Crystal & Space group & Case & Theory & Result \\
\hline
Ti2TaCu6 & P6/mmm & - & LAK & computed electronic band gap 0.00 eV \\
Al2S3 & I4_1md & in the Al2Se3 lattice & HSE06 hybrid DFT & nearest-neighbor distance averaged over all atoms 2.266 Å; mean distance between the S site and its first-shell neighbors 2.320 Å \\